DFT results

amorphous InGaZnO4 of low density (5.53 g/cm³), In atom (neighbours O at 2.10, 2.11 and 2.11 Å; nearest metal Zn at 2.74 Å; 2.06 Å from the defect) with the most spin in its sphere at an O vacancy holding one H (charge 0; as H on metal; the missing O was bonded to 2 In, 1 Ga and 1 Zn; nearest metals Zn at 1.6 Å, In at 2.1 Å, In at 2.7 Å, Ga at 3.2 Å and Zn at 3.5 Å)
functional: HSE06 on r2SCAN geometries
remark: a learned potential made the glass; this form is never the stable one in HSE06
s-like net spin within the atom's PAW radius: 0.186 electrons
spin-up minus spin-down p occupancy of the atom's PAW sphere: 0.102 electrons
d spin density integrated over the atom's PAW sphere: -0.003 electrons

Al3Ta (I4/mmm), (103) surface, outer planes as cut: Ta/Al/Al/Al at depths of 0.0/0.6/1.1/1.7 Å, axes: 3.8 × 3.8 × 8.6 Å
functional: RPBE//rev-vdW-DF2
remark: not checked against measurements
vacuum work function: 3.68 eV
expt.: Al3Ta (phase not stated): work function 3 eV (1500 K, approximate)

single gas-phase pair of neutral F and Cu atoms, lowest electronic state found, relative to the separate atoms
functional: scalar-relativistic MP2
remark: not checked against measurements
interaction potential at an internuclear distance of 0.15 Å: 8903.4 eV
interaction potential at an internuclear distance of 0.2 Å: 5045.9 eV
interaction potential at an internuclear distance of 0.25 Å: 3159.2 eV
interaction potential at an internuclear distance of 0.3 Å: 2131.5 eV
interaction potential at an internuclear distance of 0.35 Å: 1451.8 eV
interaction potential at an internuclear distance of 0.4 Å: 990.4 eV

Mo(110) (clean surface), surface Mo atom (bonded to 10 Mo, and to 2 Cl and Mo of the adsorbate; 0.3 Å above the adsorbate-free surface's top heavy atom; one of 2 alike) beside reacted MoCl5 (split into ClMo (on Mo) and 4 × Cl (on Mo)), coverage 0.89 per nm²
functional: RPBE ΔSCF on r2SCAN+rVV10 geometries
remark: its lab check passed, but had no case like this; other products may be lower
binding energy E_b of the molybdenum 3d5/2 level with respect to the Fermi energy after calibration to one experimental line: 227.86 eV
Mo 3d5/2 binding energy shift relative to the substrate peak: -0.04 eV

interstitial N2 molecule in a-InGaZnO of composition In:Ga:Zn = 4:1:1, charge 0, as an N2 molecule, with N bonded to no metal, and N bonded to no metal
functional: r2SCAN
remark: a learned potential made the glass
length of the N-N bond: 1.096 Å
harmonic frequency of the defect's highest localized mode with the host clamped: 2360 1/cm
mean Bader atomic charge Q_B of the specified N atoms: -0.05 e

wz-Al0.67Sc0.33N with a cation-site Y concentration of 16.7%, (0001) film at +1% biaxial strain, one quasi-random Al24Sc16Y8N48 cell, single domain
functional: r2SCAN+rVV10
remark: not checked against measurements
33 component of the piezoelectric stress tensor e: 3.24 C/m2
31 component of the piezoelectric stress tensor e: -0.81 C/m2
15 component of the piezoelectric stress tensor e: -0.17 C/m2
e31,f: -3.44 C/m2

(338)[1-10] symmetric tilt grain boundary in C11b MoSi2
functional: r2SCAN
remark: not checked against measurements
γ_GB: 2.381 J m-2
excess volume per unit area: 0.40 Å

gas-phase ion-pair formation e⁻ + MoCp(CO)2(NO) → MoCp(CO)(NO)⁻ + CO⁺ + e⁻
functional: PBE0-D3(BJ)//ωB97X-D3(BJ)
remark: not checked against measurements
thermochemical threshold at 0 K: 14.76 eV

gaseous IrMeCl2, name: dichloro(methyl)iridium
functional: ωB97M-V without VV10//ωB97X-D3(BJ)
permanent dipole moment: 1.20 D

bare alpha-Al2O3 (0001), S atom (bonded to H and C, and to Al of the surface) of intact adsorbed MeSH, coverage 0.73 per nm²
functional: r2SCAN on r2SCAN+rVV10 geometries
net Bader charge of the sulfur atom in the ground state: -0.13 e
Q_Bader of S (final state, incl. core-hole charge): -0.11 e
number of electrons gained by the adsorbate on core-hole formation from Bader analysis, which overestimates the charge transfer: 0.15

gas-phase dissociative ionization e⁻ + GeMe3Cl → GeMe2Cl + CH3⁺ + 2 e⁻
functional: ωB97M-V//ωB97X-D3(BJ)
remark: not checked against measurements
thermochemical threshold at 0 K: 13.14 eV

free-standing (100) slab of polar orthorhombic (Pca21) Hf0.5Zr0.5O2 with 6 cation layers, polar axis c, Hf and Zr in alternate planes, with 2 HCl taken up on each face per 26 Å² cell
functional: r2SCAN+rVV10
remark: not checked against measurements
average bond length d_avg of O coordinated to 4 metal atoms at the surface with negative polarization charge: 2.20 Å
⟨q_Bader⟩ of O bound to 4 cations at the P− face: -1.34 e
average cation–OH bond length for 2-fold coordinated OH on the negative polar surface: 2.07 Å
avg. Bader partial charge of OH (bound to 2 cations, negative polar surface): -0.65 e

4H-silicon carbide, fluorine-on-carbon substitution, 4H polytype, charge +1, on the C site with 4 Si at 1.89 Å
functional: r2SCAN
Bader charge on a single Si atom at 3.4 Å from the defect centre: 2.74 e
Bader charge on a single Si atom at 4.6 Å from the defect centre: 2.71 e

AlH2(NH2) → AlH2 + NH2 (gas phase)
functional: PBE0-D3(BJ)//ωB97X-D3(BJ)
remark: not checked against measurements
dissociation energy at 0 K: 4.45 eV

amorphous In-Ga oxide (In:Ga = 1:1), O atom (of a hydroxyl; neighbours In at 2.18 Å (which has 6 O), In at 2.24 Å (6 O), In at 2.61 Å (5 O); H at 0.975 Å; 0.97 Å from the defect) at interstitial H (charge -1; as a hydroxyl; nearest metals In at 2.4 Å, In at 2.5 Å, Ga at 2.8 Å, In at 2.9 Å and In at 3.0 Å)
functional: LAK ΔSCF on r2SCAN geometries
remark: a learned potential made the glass; it may ionize in a larger cell; metals trap two of the electrons, and in HSE06 such forms are almost never as stable as charge +1; includes a lasting rearrangement of the glass; without the cell's charged background, about 0.2 eV higher per unit of positive charge
XPS chemical shift ΔE_b of the O 1s level relative to its mean in the defect-free film: 0.89 eV

C substituting for O in a stack of amorphous Al2O3 sandwiched between TiN(001) electrodes, 2.1 Å from the electrode's outer plane at interface 1, at a site bonded to 3 Al + 1 Ti, 8.6×10¹³ per cm²
functional: HSE06
remark: one site in one model; includes a wider rearrangement of the stack; not checked against measurements
formation energy at the electrode Fermi level, referenced to graphite and molecular O2: 6.07 eV

amorphous In-Zn mixed oxide with a molar In-to-Zn ratio of 1:1, O atom (bonded to 3 In and 1 Zn at 2.04 to 2.28 Å), defect-free, quenched sample 3
functional: r2SCAN with semicore states
remark: such values missed their lab check; a learned potential made the glass
NQCC C_Q for ¹⁷O: -1.91 MHz

H-loss channel forming NiCl⁻ in DEA to gaseous NiHCl
functional: r2SCAN-D4//ωB97X-D3(BJ)
remark: not checked against measurements; a ground state's spin is unsure
thermochemical threshold at 0 K: 1.07 eV

Al-rich planar antiphase boundary with habit plane (1 1 1) and shift vector 1/2[1 -1 1] in NiAl with the CsCl structure
functional: r2SCAN
excess volume per area (against the perfect crystal with as many atoms): 0.24 Å
shortest Al–Al interatomic distance: 2.63 Å
shortest Al–Ni interatomic distance: 2.40 Å
shortest Ni–Ni interatomic distance: 2.57 Å

amorphous SiO2 with 4.1×10¹⁴ OH/cm², Si2Cl6 adsorbed on a full inhibitor layer of (dimethylamino)trimethylsilane (bound by SiMe3(NMe2) + H* → SiC3H9* + C2H7N; 2.8 per nm²), less one molecule per cell,, 1.45 nm² cell
functional: transition-state theory on ωB97M-V//r2SCAN+rVV10
remark: not checked against measurements; one patch of a glass that a learned potential made; the slab has a lower form; with estimated vibrations
log10(k_des/s⁻¹) for molecular desorption at 250 °C: 11.9
log10(k_des/s⁻¹) for molecular desorption at 400 °C: 13.0

the reaction W(C2H5)F5* → W(C2H4)F5* + H* on W(110)
functional: harmonic transition-state theory on rev-vdW-DF2
remark: this method missed its lab check on barriers; a bond is so stretched that an adsorbate may be little more than its pieces; only an estimate, as no saddle converged; a reactant or product has no intact minimum
log10(k_rev/s⁻¹) at 300 °C, per site at unit coverages: 1.5

electron-attachment-induced cleavage of vapor-phase YH3 into neutral YH2 and the atomic hydrogen anion
functional: r2SCAN-D4//ωB97X-D3(BJ)
remark: not checked against measurements
thermochemical threshold at 0 K: 2.25 eV

SiHCl* → SiH* + Cl* on the Si-terminated tetragonal WSi2(112) surface
functional: harmonic transition-state theory on rev-vdW-DF2
remark: this method missed its lab check on barriers
log10(k_f/s⁻¹) at 200 °C: 9.9
log10(k_f/s⁻¹) at 300 °C: 10.3
log10(k_f/s⁻¹) at 400 °C: 10.6

lone Rh adatom on Rh(111) precovered with 0.25 ML of C
functional: PBEsol
remark: the added element's arrangement is assumed
nearest C neighbor distance at the minimum-energy binding site: 1.89 Å
vertical adatom height in the most favourable adsorption site, referenced to the clean surface's outermost atom: 1.12 Å
Bader charge at the most stable site: 0.34 e
absolute Hirshfeld spin moment of the adatom at its most stable site: 0.00 Bohr magnetons

H adatom on Ru(0001) already carrying 3.9 N atoms/nm², 1.02 nm² cell
functional: r2SCAN+rVV10//rev-vdW-DF2
remark: the same calculation in rev-vdW-DF2 missed its lab check on clean surfaces; the search may have missed a lower arrangement of the layer
formation energy E_f with respect to gaseous H2: -0.56 eV
coverage-induced change in adsorption energy from the clean surface (positive if weaker): 0.16 eV

amorphous 2:3:1 indium-gallium-zinc oxide, In atom (bonded to 5 O and 1 H; to 6 O without the defect; 1.97 Å from the defect) at an O vacancy holding two H (charge +2; as one H on metal and a hydroxyl; the missing O was bonded to 1 In and 2 Ga; nearest metals Ga at 2.0 Å, In at 2.0 Å, Ga at 2.5 Å, Zn at 3.5 Å and Ga at 3.5 Å)
functional: HSE06 on r2SCAN geometries
remark: such values missed their lab check, which had only other elements; a learned potential made the glass
¹¹⁵In nuclear quadrupole coupling constant (C_Q): 219 MHz

amorphous HfO2 on amorphous SiO2, Si atom (bonded to 4 O at 1.59 to 1.71 Å; 2.3 Å from the defect's centre; 1.8 Å into the amorphous SiO2 from the interface) at interstitial H (charge +1; 2.3 Å into the amorphous SiO2 from the interface) in a stack
functional: r2SCAN ΔSCF on HSE06 geometries
remark: atoms' shifts narrowly missed their lab check; one small model of the interface; includes a wider rearrangement of the stack; atoms move off their sites; the frozen core made Si's shifts 12% too large in test molecules
defect-induced shift in the Si 2p binding energy of the same atom: 0.49 eV

single gas-phase pair of neutral Cr and Co atoms, lowest electronic state found, head-on collision, by centre-of-mass energy
functional: scalar-relativistic MP2
remark: not checked against measurements
distance of closest approach at 100 eV: 0.893 Å
distance of closest approach at 300 eV: 0.698 Å
distance of closest approach at 1000 eV: 0.512 Å
distance of closest approach at 3000 eV: 0.3547 Å

zinc-blende GeSi (F-43m), Be on Si's site, ordered model, charge -2, no free-carrier scattering, 1e20 defects/cm³
functional: r2SCAN + T-matrix and Boltzmann transport
remark: this method missed its lab check on dopants that give free carriers; the change in the bonds probably reaches beyond the atoms calculated; the real, disordered material conducts heat much less well
average phonon-defect scattering rate at 0.5 THz: 0.0042 ns⁻¹
average phonon-defect scattering rate at 1 THz: 0.067 ns⁻¹
average phonon-defect scattering rate at 1.5 THz: 0.37 ns⁻¹
average phonon-defect scattering rate at 2 THz: 1.5 ns⁻¹
average phonon-defect scattering rate at 3 THz: 15 ns⁻¹
average phonon-defect scattering rate at 4 THz: 14 ns⁻¹

H segregated at the Σ5 (310)[001] symmetric tilt grain boundary in fcc Ir, one solute atom per 0.94 nm²
functional: RPBE
remark: only its sign in r2SCAN was checked against measurements
Rice-Wang ΔW_sep per solute, most favorable free-surface site on either side of the fracture (< 0 embrittling): -0.95 eV

beta-silicon nitride (P63/m), complex formed by a boron-on-silicon substitution and hydrogen at an interstitial site, net spin 0 μB at charge 0 and 1 μB at charge -1, in a metastable form at charge -1
functional: r2SCAN + one-dimensional multiphonon theory with HSE06 coupling
remark: it has rearranged away from the named sites; one charge is never the lowest (negative U); one vibration describes it poorly; from an extrapolated curve; such values missed their lab check badly, and real capture can be far faster
direct non-radiative multiphonon capture cross-section for electrons at room temperature, defect initially in charge state 0: 2e-18 cm²

CF2 on θ-TaN(0001), clean Ta-terminated slab, coverage 1.12 per nm², intact
functional: rev-vdW-DF2
remark: the surface is metastable, as it has a lower form; at best metastable, as a reacted form is lower in r2SCAN+rVV10
shortest C-Ta bond length between adsorbate and surface: 2.09 Å